Calculated properties

r²SCAN predicts that a monoclinic cobalt monogermanide(100) slab in C2/m (16.9 Å thick) (remark: doubtful: it includes the strain energy of another functional's geometry) has a surface formation energy of 1.85 J/m^2.